Computed values

formula & space group & method & result \\
\hline
PdPtNi$_{2}$Si$_{4}$ & No. 6 & SevenNet-0 (machine-learned potential) & speed of sound (shear waves, polycrystal) 2.139 km/s; Θ$_{D}$ (elastic) 300.3 K \\
RuFeSi & No. 63 & DFT-PBEsol & E$_{form}$ -0.42 eV atom⁻¹ \\